rhombohedral ordered In$_{0.2}$Ga$_{0.4}$Al$_{0.4}$P (R3m) by RPBE (remark: doubtful) => CBM effective mass 0.15 m0
tetragonal SrPbTi$_2$O$_6$ (P4/mmm), external pressure of 3 GPa by DFT (PBE) (remark: doubtful) => CBM effective mass 0.65 m0
orthorhombic MgCo$_2$O$_4$ (Pmmn), (100) biaxial strain, ε = -2.4% by DFT (PBE) => CBM effective mass 1.10 m0
GeScSbTe$_4$, freestanding sheet by DFT-LDA => CBM effective mass 0.45 m0
tetragonal ordered Sc$_{0.5}$In$_{0.5}$N (P4/mmm), uniaxial [001] strain of +0.75% by DFT (PBEsol) => CBM effective mass 0.12 m0
SnZnS2 (R3m) by DFT-LDA => CBM effective mass 0.41 m0
rhombohedral ordered Mg$_{0.5}$Zn$_{0.5}$SnO$_3$ (R3) by DFT (PBEsol) => CBM effective mass 0.24 m0
tetragonal ordered Ba$_{0.5}$Sr$_{0.5}$TiO$_3$ (I4mm), sheared by +1.5% between the [001] and [100] axes by mBJ => CBM effective mass 1.09 m0
monoclinic GeC$_3$O$_8$ (C2) by DFT (PBEsol) => CBM effective mass 0.87 m0
trigonal InAl$_2$P$_3$ (P3m1), (0001) biaxial strain, ε = -1.2% by DFT (PBEsol) => CBM effective mass 0.34 m0
α-Ge$_3$N$_4$ by DFT (PBEsol) => CBM effective mass 0.26 m0
monoclinic ordered GeS$_{0.25}$Se$_{0.5}$Te$_{0.25}$ (Pm), (001) biaxial strain, ε = -1% by DFT-LDA => CBM effective mass 0.23 m0